At the r2SCAN with HSE06's shift level, As15Se85 glass (remark: a learned potential made the glass) shows a refractive index at 1550 nm of 2.782.
According to r2SCAN with HSE06's shift, Ge27Se56Te17 glass (remark: a learned potential made the glass) has a refractive index at 1550 nm of 2.688.
At the r2SCAN with HSE06's shift level, In19Se81 glass (remark: a learned potential made the glass) shows a refractive index at 1550 nm of 2.838.
According to r2SCAN with HSE06's shift, amorphous Ge38In12Te50 (remark: a learned potential made the glass) has a refractive index at 1550 nm of 4.616.
At the r2SCAN with HSE06's shift level, Ge50Se36Sn14 glass (remark: a learned potential made the glass) shows a refractive index at 1550 nm of 4.387.
At the r2SCAN with HSE06's shift level, As25Se37Te38 glass (remark: a learned potential made the glass) shows a refractive index at 1550 nm of 3.599.
According to r2SCAN with HSE06's shift, Se50Si24Te26 glass (remark: a learned potential made the glass) has a refractive index at 1550 nm of 2.545.
At the r2SCAN with HSE06's shift level, Ge20Sb12Te68 glass (remark: a learned potential made the glass) shows a refractive index at 1550 nm of 4.695.